S2 Sn1 Sr1 in Pmn21, (100) surface, 10.4 Å thick layer
functional: MS-B86bl
ionization energy: 3.63 eV